Simulation summary

SrPbScBiO6 (R3) was studied in GGA-PBEsol, where its static k value equals 48.0.
ScWN3 (P21/m) was studied in GGA-PBEsol, where its static k value equals 21.3.
Mg$_2$CdZnO$_4$ (Cmmm) was studied in GGA-PBEsol (remark: doubtful), where its static k value equals 17.5.
Within GGA-PBEsol, melilite-type Sr$_2$CdGe$_2$OS$_6$ is found to have a static k value of 9.5.